Calculated properties

We ran r2SCAN meta-GGA on an In vacancy with added 3 H near the interface of amorphous HfO2 on amorphous In2O3 (3.0 Å into the amorphous In2O3 from interface 1) (remark: one site in one model; includes a wider rearrangement of the stack; not checked against measurements) and found that its binding energy (positive if bound) relative to 3 free H atoms (charge +3 before and after) is 13.50 eV, its binding energy (positive if bound) relative to 3 free H atoms (charge +1 before and after) is 12.55 eV, its binding energy (positive if bound) relative to 3 free H atoms (charge 0 before and after) is 13.26 eV, its binding energy (positive if bound) relative to 3 free H atoms (Fermi level at mid-gap of amorphous In2O3) is 13.14 eV and its binding energy (positive if bound) relative to 3 free H atoms (Fermi level at the CBM of amorphous In2O3) is 12.81 eV.